HSE06 hybrid DFT gives O_i near the a-ZrO₂/a-Al₂O₃ interface (a-Al₂O₃, 2.7 Å from interface 1, neighbours 1 Al + 1 O at q = +2, 2 Al + 1 Zr at q = -2) (remark: one site in one model; not converged with the cell's size; its depth differs with its charge; this method missed its lab check) a Franck–Condon (vertical) transition level from charge -1 to -2, above Ev of a-ZrO₂ of 3.38 eV, an E(q = -2, geometry of q = -1) − E(q = -2, relaxed geometry) of 1.70 eV, a Franck–Condon (vertical) transition level from charge -2 to -1, above Ev of a-ZrO₂ of 0.23 eV, an E(q = -1, geometry of q = -2) − E(q = -1, relaxed geometry) of 1.45 eV and a total mass-weighted displacement, -1/-2 of 3.3 amu^½ Å.